According to DFT-PBEsol, Cu2AlGaO4 (P-3m1) (1 + 1 superlattice) has a Voigt–Reuss–Hill shear modulus of 71.71 GPa, a Young's modulus E in the Hill approximation of 189.2 GPa, a maximum zone-centre phonon frequency ω_max of the modelled cell of 773.6 cm⁻¹, a Poisson's ratio νH in the Hill approximation of 0.320, an isotropic aggregate VP of 6.860 km s⁻¹ and an aggregate shear-wave velocity VS of 3.533 km s⁻¹.
According to PET-OMat-S (machine-learned potential), Ta6FeRu (Amm2) (1 + 1 superlattice) has a Voigt–Reuss–Hill shear modulus of 65.30 GPa, a Young's modulus E in the Hill approximation of 177.1 GPa, a maximum zone-centre phonon frequency ω_max of the modelled cell of 199.0 cm⁻¹, a Poisson's ratio νH in the Hill approximation of 0.356, an isotropic aggregate VP of 4.345 km s⁻¹ and an aggregate shear-wave velocity VS of 2.054 km s⁻¹.
According to MACE-MPA-0 (machine-learned potential), rhombohedral Hf4IrNi2Zn (R-3m) has a Voigt–Reuss–Hill shear modulus of 36.42 GPa, a Young's modulus E in the Hill approximation of 100.8 GPa, an elastic tensor component C11 of 220.8 GPa, an elastic tensor component C12 of 126.6 GPa, an elastic tensor component C13 of 111.5 GPa and an elastic tensor component C33 of 175.2 GPa.
According to PET-OMat-S (machine-learned potential), Mg2RuIrZn2 (Cm) (2 + 2 superlattice) has a Voigt–Reuss–Hill shear modulus of 46.18 GPa, a Young's modulus E in the Hill approximation of 122.5 GPa, a Poisson's ratio νH in the Hill approximation of 0.327, an isotropic aggregate VP of 4.553 km s⁻¹, an aggregate shear-wave velocity VS of 2.309 km s⁻¹ and an elastic-constant Debye temperature TD of 311.7 K.
At the PET-OMAD-S (machine-learned potential) level, orthorhombic CuAgAs2S2 (Pmc21) (superlattice period 1 + 1) shows a Voigt–Reuss–Hill shear modulus of 19.28 GPa, a Young's modulus E in the Hill approximation of 52.58 GPa, a maximum zone-centre phonon frequency ω_max of the modelled cell of 364.2 cm⁻¹, a Poisson's ratio νH in the Hill approximation of 0.364, an isotropic aggregate VP of 4.187 km s⁻¹ and an aggregate shear-wave velocity VS of 1.937 km s⁻¹.
At the PET-OMat-S (machine-learned potential) level, tetragonal CuIn2AsS2 (I-4m2) shows a Voigt–Reuss–Hill shear modulus of 24.40 GPa, a Young's modulus E in the Hill approximation of 64.12 GPa, an elastic tensor component C11 of 101.6 GPa, an elastic tensor component C12 of 28.54 GPa, an elastic tensor component C13 of 46.71 GPa and an elastic tensor component C33 of 71.50 GPa.
At the PET-OMAD-S (machine-learned potential) level, hexagonal Ti6HfAl (P-6m2) (superlattice period 1 + 1) shows a Voigt–Reuss–Hill shear modulus of 43.51 GPa, a Young's modulus E in the Hill approximation of 114.9 GPa, a maximum zone-centre phonon frequency ω_max of the modelled cell of 277.2 cm⁻¹, a Poisson's ratio νH in the Hill approximation of 0.320, an isotropic aggregate VP of 5.243 km s⁻¹ and an aggregate shear-wave velocity VS of 2.697 km s⁻¹.
According to DFT-PBEsol, AlGaN2 (R3m) (1 + 1 superlattice) has a Voigt–Reuss–Hill shear modulus of 112.0 GPa, a Young's modulus E in the Hill approximation of 282.0 GPa, a Poisson's ratio νH in the Hill approximation of 0.259, an empirically predicted hardness HV of 16.91 GPa, an isotropic aggregate VP of 8.526 km s⁻¹ and an aggregate shear-wave velocity VS of 4.860 km s⁻¹.